{"compound": "silicon carbide (SiC)", "space_group": "F-43m", "system": "under negative hydrostatic pressure", "method": "r2SCAN meta-GGA", "length of the most stretched Si–C bond at 10% mean linear strain [Å]": 2.074, "length of the most stretched Si–C bond at 12% mean linear strain [Å]": 2.112, "length of the most stretched Si–C bond at 14% mean linear strain [Å]": 2.150, "length of the most stretched Si–C bond at 16% mean linear strain [Å]": 2.187, "length of the most stretched Si–C bond at 18% mean linear strain [Å]": 2.225, "length of the most stretched Si–C bond at 20% mean linear strain [Å]": 2.263}